Calculated properties

crystal  space group  case  functional  remark  result
NaBiTi2O6  P4mm  -  r²SCAN  doubtful: it relaxed to a cell whose proportions differ from the given one's by over 8%  enthalpy of formation -2.67 eV atom⁻¹
Ru₄Co  R3̄m, No. 166  -  PET-OMat-S (machine-learned potential)  -  incompressibility 255 GPa
Li2TaNbO6  R-3  +4.5% biaxial strain in the (0001) plane  r²SCAN  -  theoretical direct band gap 3.085 eV
BaPbHfZrO₆  Pmmm, No. 47  -2% uniaxial strain along [010]  MACE-MPA-0+D3(BJ) (machine-learned potential)  -  E_strained − E_unstrained 3.958 meV/atom; axial stress under uniaxial loading (tensile positive) -4.327 GPa
ZrRuBi  P6̄2m, No. 189  -  GGA-PBEsol  -  unit-cell edge length a 6.910 Å; length of lattice vector c 4.282 Å; crystal density 11.29 g/cc; ⟨d_NN⟩ 2.782 Å; min. Ru–1NN distance 2.688 Å; longest Ru bond length in the first coordination shell 3.357 Å
MgCdCl₄  -  ultrathin sheet, -1% uniaxial strain in its plane, at right angles to a shortest lattice vector  HSE06@PBE  -  theoretical direct band gap 5.803 eV
Ga₄PAs₃  P4̄3m, No. 215  on the lattice of In4PAs3  GGA-PBEsol  without LO-TO splitting  highest phonon wavenumber at q = 0 (without LO–TO splitting) 241 cm-1
LaYAl2O6  Imm2  +1.5% biaxial strain in the (001) plane  GGA-PBE  -  E_strained − E_unstrained 5.042 meV/atom; average in-plane stress (σ_xx + σ_yy)/2 (tensile > 0) 5.136 GPa